Simulation summary

extra O atom at an interstitial site near the amorphous HfO₂/amorphous InGa₃Zn₂O₈ interface, 0.7 Å into a-HfO₂ from interface 1, q = +2: 1 O neighbors, q = -2: 2 Hf + 2 Zn neighbors, E_F = E_VBM(a-InGa₃Zn₂O₈), O₂ molecule reference by HSE06 (remark: one site in one model; its depth differs with its charge; not checked against measurements) → defect formation energy E_f for q = +1 -0.67 eV
interface-adjacent O vacancy for o-Hf₀.₅Zr₀.₅O₂(100) on a-Al₂O₃, 5.9 Å into the orthorhombic Hf0.5Zr0.5O2 from interface 1, at a site bonded to 1 Hf + 2 Zr, Fermi level at the VBM of orthorhombic Hf0.5Zr0.5O2, against O2 molecules by HISS (remark: one site in one model; the defect moves or rebonds away from this site; not checked against measurements) → defect formation energy E_f for q = +2 -3.47 eV
interstitial N near the interface of amorphous Al2O3 on amorphous InGaZnO4, 1.1 Å into the amorphous InGaZnO4 from interface 1, bonded to 1 Ga + 2 O at charge +3, bonded to 1 Al + 1 Ga + 1 O + 1 Zn at charge -1, Fermi level at the VBM of amorphous InGaZnO4, against N2 molecules by HISS (remark: one site in one model; not converged with the cell's size; not checked against measurements) → defect formation energy E_f for q = +3 -5.13 eV
Al(acac)(CH3) adsorbed on Al/Cu-terminated η2-CuAl(001) (axes b < c < a), acac: acetylacetonate by r2SCAN+rVV10//rev-vdW-DF2 (remark: the same calculation in rev-vdW-DF2 missed its lab check) → ΔE_form (ref. Al(s), CH₄(g), H₂O(g), H₂(g)) 2.50 eV
Ga on As's site near the interface of Al2O3 on cation-terminated In0.5Ga0.5As(001), 5.0 Å into the In0.5Ga0.5As from interface 1, the upper cation-terminated (001) face of In0.5Ga0.5As against Al2O3, at a site bonded to 2 Ga + 2 In, Fermi level at the VBM of In0.5Ga0.5As, against α-Ga and grey As by r²SCAN (remark: one site in one model; not checked against measurements) → defect formation energy E_f for q = 0 2.05 eV, defect formation energy E_f for q = -1 2.26 eV, defect formation energy E_f for q = -2 2.83 eV
missing N atom near the interface of a Si₂N₂O film on Si(001), d = 0.4 Å into a-Si₂N₂O from interface 1, 3 Si nearest neighbors, E_F − E_V(Si) = 0, N₂-molecule chemical potential by HISS (remark: one site in one model; not checked against measurements) → defect formation energy E_f for q = +1 1.31 eV, defect formation energy E_f for q = 0 3.03 eV, defect formation energy E_f for q = -1 4.35 eV
N on O's site near the interface of amorphous HfO2 on amorphous SiO2, 0.7 Å into the amorphous HfO2 from interface 1, at a site bonded to 1 Hf + 1 Si, Fermi level at the VBM of amorphous HfO2, against N2 molecules and O2 molecules by r²SCAN (remark: one site in one model; not converged with the cell's size; not checked against measurements) → defect formation energy E_f for q = +2 4.47 eV
extra N atom at an interstitial site near the amorphous HfO₂/amorphous InGaZn₄O₇ interface, 0.6 Å into the amorphous HfO2 from interface 2, bonded to 3 O at charge +5, bonded to 1 Hf + 1 In + 1 O + 1 Zn at charge -1, Fermi level at the VBM of amorphous InGaZn4O7, against N2 molecules by HISS (remark: one site in one model; includes a wider rearrangement of the stack; not converged with the cell's size; its depth differs with its charge; not checked against measurements) → defect formation energy E_f for q = +5 -8.05 eV, defect formation energy E_f for q = +4 -6.62 eV, defect formation energy E_f for q = +3 -4.68 eV
SiHCl₂/Si-terminated TaSi₂(101̄2) with an Ta precoverage of 17.7 nm⁻², lateral cell area: 1.53 nm² by optB88-vdW//rev-vdW-DF2 (remark: the same calculation in rev-vdW-DF2 missed its lab check on clean surfaces; an adsorbed state may be short-lived; the layer has a lower arrangement that the search missed) → formation energy E_f with respect to gaseous HCl, SiH₄ and H₂ -4.07 eV
C₂H₅-precovered Ru(0001) (5.9 C₂H₅ per nm²) with adsorbed CH₂OH, lateral cell area: 1.02 nm² by optB88-vdW//rev-vdW-DF2 (remark: the same calculation in rev-vdW-DF2 missed its lab check on clean surfaces) → formation energy E_f with respect to gaseous CH₄, H₂O and H₂ 1.56 eV, adsorption energy difference from the bare surface (positive if weaker) 0.74 eV
CH₂CH(CH₂)O_ads on rhodium (100) by optB88-vdW//rev-vdW-DF2 (remark: the same calculation in rev-vdW-DF2 missed its lab check) → formation energy E_f with respect to gaseous CH₄, H₂O and H₂ 2.31 eV
CH₃C(CH₂)(CH₃)N(ads) on Mo₃Si(110) with Si termination and a precoverage of 14.8 Si/nm², lateral cell area: 1.35 nm² by r2SCAN+rVV10//rev-vdW-DF2 (remark: the same calculation in rev-vdW-DF2 missed its lab check on clean surfaces; the surface itself rearranges; an adsorbed state may be short-lived; the layer has a lower arrangement that the search missed) → formation energy E_f with respect to gaseous CH₄, NH₃ and H₂ 2.46 eV, adsorption energy difference from the bare surface (positive if weaker) -0.17 eV
extra H atom at an interstitial site near the amorphous Al₂O₃/amorphous InGa₃Zn₂O₈ interface, d = 6.4 Å from interface 1 into a-InGa₃Zn₂O₈, bonding: 1 O (q = +1), 2 Zn (q = -1), E_F = VBM of a-InGa₃Zn₂O₈, reference: molecular H₂ by HSE06 (remark: one site in one model; its depth differs with its charge; not checked against measurements) → defect formation energy E_f for q = -1 3.65 eV
interstitial F in amorphous In-Ga-O with an In/Ga atomic ratio of 1/5, site where it relaxes to a fluoride ion in charge state -1, F coordinated to two Ga atoms at 2.08 and 2.09 Å, E_F at the CBM, relative to ½F₂ by r²SCAN (remark: a learned potential made the glass; not checked against measurements; one site in one model; includes a lasting rearrangement of the glass) → E^f (q = -1) -3.42 eV
CH_ad on the Si termination of tetragonal WSi₂(112) already bearing N adatoms at an areal density of 12.1 nm⁻², lateral cell area: 1.24 nm² by r2SCAN+rVV10//rev-vdW-DF2 (remark: the same calculation in rev-vdW-DF2 missed its lab check on clean surfaces; the surface itself rearranges; the layer rearranges into a higher form than its reference, and a lower one may exist; the layer has a lower arrangement that the search missed; may include a further rebuilding of the surface) → E_form using CH₄ gas and H₂ gas as references 0.92 eV, adsorption energy difference from the bare surface (positive if weaker) 0.11 eV
interstitial O near the interface of amorphous ZrO2 on amorphous SiO2, 0.6 Å into the amorphous ZrO2 from interface 1, bonded to 2 O at charge +2, bonded to 2 Si + 1 Zr at charge -2, Fermi level at the VBM of amorphous ZrO2, against O2 molecules by r²SCAN (remark: one site in one model; includes a wider rearrangement of the stack; the defect moves or rebonds away from this site; not converged with the cell's size; an unsure charge correction; its depth differs with its charge; not checked against measurements) → defect formation energy E_f for q = -2 2.09 eV
extra O atom at an interstitial site near the amorphous Al₂O₃/amorphous In₃GaZn₂O₈ interface, 0.3 Å into the amorphous Al2O3 from interface 1, bonded to 3 Al at charge 0, bonded to 3 Al + 1 In at charge -2, Fermi level at the VBM of amorphous In3GaZn2O8, against O2 molecules by r²SCAN (remark: one site in one model; not checked against measurements) → defect formation energy E_f for q = -2 2.86 eV
V_Ge near the Al₂O₃/Ge(001) interface, Al₂O₃ on the upper Ge(001) face, interface 1, 7.6 Å into the Ge, site with 4 Ge bonds, E_F = E_VBM(Ge), μ from Ge by HISS (remark: one site in one model; includes a wider rearrangement of the stack; a nearby site is lower; a lower state of another sort isn't counted; not checked against measurements) → defect formation energy E_f for q = -4 5.92 eV
F on O's site in amorphous In-Zn oxide (In:Zn = 5:1), at an O site originally bonded to Zn at 2.07 Å, In at 2.16 Å, In at 2.19 Å, In at 2.33 Å, Fermi level at the conduction band minimum, against ½F2 and ½O2 by DD-PBE0 (remark: a learned potential made the glass; not checked against measurements; one site in one model; includes a lasting rearrangement of the glass) → E^f (q = +1) -1.35 eV
N_O defect in a-In-Ga-Zn-O with a cation ratio of In:Ga:Zn = 3:1:1, parent site O, CN = 3: Zn 1.92 Å, In 2.06 Å, In 2.08 Å, Fermi level: CBM, references: ½N₂, ½O₂ by HSE06 (remark: a learned potential made the glass; not checked against measurements, and a related check on crystals missed; one site in one model; includes a lasting rearrangement of the glass) → E^f (q = +1) 4.86 eV
an N vacancy near the interface of HfO2 on GaN(0001), 1.5 Å into the GaN from interface 1, the Ga face, (0001), of GaN against HfO2, at a site bonded to 4 Ga, Fermi level at the VBM of GaN, against N2 molecules by r²SCAN (remark: one site in one model; not converged with the cell's size; not checked against measurements) → defect formation energy E_f for q = -2 9.19 eV, defect formation energy E_f for q = -3 12.34 eV
near-interface oxygen interstitial in SiO₂/4H-SiC(11̄00), 0.0 Å into the 4H-SiC from interface 2, bonded to 2 Si at charge +1, bonded to 2 Si at charge -2, Fermi level at the VBM of 4H-SiC, against O2 molecules by HSE06 (remark: one site in one model; its rebonding leaves an atom further out short of a bond; its depth differs with its charge; not checked against measurements) → defect formation energy E_f for q = -1 2.93 eV
CH₂OH/Mo(110) with 2.3 EtCp nm⁻² preadsorbed, lateral cell area: 1.75 nm² by r2SCAN+rVV10//rev-vdW-DF2 (remark: the same calculation in rev-vdW-DF2 missed its lab check on clean surfaces) → formation energy E_f with respect to gaseous CH₄, H₂O and H₂ 0.76 eV
SiH2I adsorbed on Si-terminated tetragonal MoSi2(112) precovered with 1.8 C6H6 per nm², 1.65 nm² cell by optB88-vdW//rev-vdW-DF2 (remark: the same calculation in rev-vdW-DF2 missed its lab check on clean surfaces) → formation energy E_f with respect to gaseous SiH₄, HI and H₂ -1.70 eV
cyclo[CH2CH2CHCHCH2CHCHCH] adsorbed on Ir(100) by r2SCAN+rVV10//rev-vdW-DF2 (remark: the same calculation in rev-vdW-DF2 missed its lab check) → E_form using CH₄ gas and H₂ gas as references 5.83 eV
cyclo[CH2CH2CH2CH2CH] adsorbed on Al/Cu-terminated θ-CuAl2(101) by optB88-vdW//rev-vdW-DF2 (remark: the same calculation in rev-vdW-DF2 missed its lab check) → E_form using CH₄ gas and H₂ gas as references 3.47 eV
AlFI adsorbed on Al-terminated NiAl(100) by rev-vdW-DF2 (remark: this method missed its lab check; some starts fell apart, so it may be short-lived) → ΔE_form (ref. Al(s), HF(g), HI(g), H₂(g)) -3.98 eV
Cl on O's site in amorphous In2O3, mean over 3 sites with 4 In around the defect's anion, Fermi level at the conduction band minimum, against ½Cl2 and ½O2 by HSE06 (remark: a learned potential made the glass; not checked against measurements; some sites trap no further electrons) → E^f (q = +1) 1.50 eV
Al₂O₃/Al₀.₂₅Ga₀.₇₅N(0001) interface with a nearby aluminum vacancy, 4.1 Å into the Al0.25Ga0.75N from interface 2, the N face, (000-1), of Al0.25Ga0.75N against Al2O3, at a site bonded to 4 N, Fermi level at the VBM of Al0.25Ga0.75N, against fcc Al by HISS (remark: one site in one model; a broken-symmetry spin state; a hybrid's energy for a metal is a doubtful reference; not checked against measurements) → defect formation energy E_f for q = +1 8.43 eV
interstitial H near the interface of SiO2 on relaxed Si0.25Ge0.75(001), 1.0 Å into the amorphous SiO2 from interface 2, bonded to 1 Ge + 1 Si at charge +1, bonded to 1 Si at charge -1, Fermi level at the VBM of Si0.25Ge0.75, against H2 molecules by HISS (remark: one site in one model; not checked against measurements) → defect formation energy E_f for q = +1 0.82 eV, defect formation energy E_f for q = 0 1.58 eV
interstitial O in amorphous In-Ga oxide (In:Ga = 1:1), at a site where it rests at charge 0 as a peroxide ion, with O bonded to Ga at 1.90 Å, In at 2.18 Å, In at 2.53 Å, and O bonded to In at 2.13 Å, In at 2.43 Å, Fermi level at the conduction band minimum, against ½O2 by HSE06 (relaxed in HSE06) (remark: a learned potential made the glass; not checked against measurements, and a related check on crystals missed; one site in one model) → E^f (q = -2) -1.20 eV
adsorbed SiH₂CH₃ on the Si-terminated CoSi₂(111) slab with a preadsorbed iPr-dad coverage of 0.7 nm⁻², 1.49 nm² cell, iPr-dad: 1,4-diisopropyl-1,4-diazabutadiene by optB88-vdW//rev-vdW-DF2 (remark: the same calculation in rev-vdW-DF2 missed its lab check on clean surfaces) → formation energy E_f with respect to gaseous CH₄, SiH₄ and H₂ -0.66 eV